{"formula": "L21 MnCo2Sb", "xc": "r2SCAN", "pressure derivative of the highest mode frequency [cm-1/GPa]": 2.8, "mode gamma of the highest-energy phonon": 2.14, "minimum Grüneisen coefficient of vibrational modes with wavenumbers of at least 50 cm-1": 2.05, "incompressibility [GPa]": 181}
{"formula": "InPdCa", "sg": "#62", "xc": "r2SCAN", "pressure derivative of the highest mode frequency [cm-1/GPa]": 4.8, "mode gamma of the highest-energy phonon": 1.71, "minimum Grüneisen coefficient of vibrational modes with wavenumbers of at least 50 cm-1": 0.8, "incompressibility [GPa]": 67}
{"formula": "Bi5La3O12", "sg": "#217", "xc": "r2SCAN", "pressure derivative of the highest mode frequency [cm-1/GPa]": 4.2, "mode gamma of the highest-energy phonon": 0.37, "minimum Grüneisen coefficient of vibrational modes with wavenumbers of at least 50 cm-1": 0.1, "incompressibility [GPa]": 56}
{"formula": "Ta2La2O7F2", "sg": "#12", "xc": "r2SCAN", "pressure derivative of the highest mode frequency [cm-1/GPa]": 7.8, "mode gamma of the highest-energy phonon": 1.05, "minimum Grüneisen coefficient of vibrational modes with wavenumbers of at least 50 cm-1": -1.52, "incompressibility [GPa]": 120}
{"formula": "Ti2Rh", "sg": "I4/mmm", "xc": "r2SCAN", "pressure derivative of the highest mode frequency [cm-1/GPa]": 2.9, "mode gamma of the highest-energy phonon": 1.44, "minimum Grüneisen coefficient of vibrational modes with wavenumbers of at least 50 cm-1": 1.44, "incompressibility [GPa]": 173}
{"formula": "rhombohedral Sb", "sg": "R-3m", "xc": "r²SCAN+rVV10", "pressure derivative of the highest mode frequency [cm-1/GPa]": -3.5, "mode gamma of the highest-energy phonon": -0.80, "minimum Grüneisen coefficient of vibrational modes with wavenumbers of at least 50 cm-1": -3.1, "incompressibility [GPa]": 35, "experimental value": "bulk modulus = 38 GPa (adiabatic, ultrasonics)"}
{"formula": "Ag4ZrSe4", "sg": "I-42m", "xc": "r²SCAN+rVV10", "pressure derivative of the highest mode frequency [cm-1/GPa]": 6.1, "mode gamma of the highest-energy phonon": 1.11, "minimum Grüneisen coefficient of vibrational modes with wavenumbers of at least 50 cm-1": 0.4, "incompressibility [GPa]": 49}
{"formula": "bismuth oxyselenide", "sg": "#139", "xc": "r2SCAN", "pressure derivative of the highest mode frequency [cm-1/GPa]": 6.0, "mode gamma of the highest-energy phonon": 1.17, "minimum Grüneisen coefficient of vibrational modes with wavenumbers of at least 50 cm-1": 0.76, "incompressibility [GPa]": 85}
{"formula": "MgAg2In", "sg": "Fm-3m", "xc": "r2SCAN", "pressure derivative of the highest mode frequency [cm-1/GPa]": 5.4, "mode gamma of the highest-energy phonon": 2.11, "minimum Grüneisen coefficient of vibrational modes with wavenumbers of at least 50 cm-1": 2.11, "incompressibility [GPa]": 79}
{"formula": "Sr4Fe4O11", "sg": "Cmmm", "xc": "r²SCAN+U", "pressure derivative of the highest mode frequency [cm-1/GPa]": 7.0, "mode gamma of the highest-energy phonon": 1.51, "minimum Grüneisen coefficient of vibrational modes with wavenumbers of at least 50 cm-1": 0.68, "incompressibility [GPa]": 149}
{"formula": "Cu6CaO8", "sg": "#225", "xc": "r2SCAN", "pressure derivative of the highest mode frequency [cm-1/GPa]": 6.9, "mode gamma of the highest-energy phonon": 1.71, "minimum Grüneisen coefficient of vibrational modes with wavenumbers of at least 50 cm-1": -0.5, "incompressibility [GPa]": 140}
{"formula": "Fe3Zr2Ge", "sg": "#194", "xc": "r2SCAN", "pressure derivative of the highest mode frequency [cm-1/GPa]": 4.8, "mode gamma of the highest-energy phonon": 2.08, "minimum Grüneisen coefficient of vibrational modes with wavenumbers of at least 50 cm-1": 0.96, "incompressibility [GPa]": 134}
{"formula": "4Hb-tantalum disulfide", "sg": "#194", "xc": "r²SCAN+rVV10", "pressure derivative of the highest mode frequency [cm-1/GPa]": 4.0, "mode gamma of the highest-energy phonon": 0.39, "minimum Grüneisen coefficient of vibrational modes with wavenumbers of at least 50 cm-1": 0.22, "incompressibility [GPa]": 38}
{"formula": "diiron carbide", "sg": "#58", "xc": "r2SCAN", "pressure derivative of the highest mode frequency [cm-1/GPa]": 3.5, "mode gamma of the highest-energy phonon": 1.24, "minimum Grüneisen coefficient of vibrational modes with wavenumbers of at least 50 cm-1": 0.42, "incompressibility [GPa]": 238}
{"formula": "Zn2SiO4-III", "sg": "Pnma", "xc": "r2SCAN", "pressure derivative of the highest mode frequency [cm-1/GPa]": 5.4, "mode gamma of the highest-energy phonon": 0.45, "minimum Grüneisen coefficient of vibrational modes with wavenumbers of at least 50 cm-1": -1.6, "incompressibility [GPa]": 87}
{"formula": "TiScO", "sg": "#129", "xc": "r2SCAN", "remark": "In frozen waves, with the same functional and other k-points, the mode nearest to the one at 277 cm⁻¹ lies at 264, so that frequency is doubtful", "pressure derivative of the highest mode frequency [cm-1/GPa]": 4.8, "mode gamma of the highest-energy phonon": 1.67, "minimum Grüneisen coefficient of vibrational modes with wavenumbers of at least 50 cm-1": 0.56, "incompressibility [GPa]": 147}